Calculated properties

Task: estimate the B3LYP-D4/C-PCM with 12 explicit outer waters result for [VO(H₃SiO₄)₂(H₂O)₃]⁺ dissolved in water (octahedral, singlet, ligand bound by 2 O, protonated at O ×6; ligand, in any protonation state: silicate).
Answer: average distance from vanadium to the oxygen donor atoms of the ligand 1.787 Å, average V–O distance to the oxo ligands 1.575 Å, average V–OH₂ bond length 2.180 Å, number of hydrogen bonds donated to outer-sphere water molecules 9 and number of hydrogen bonds accepted from outer-sphere water molecules 5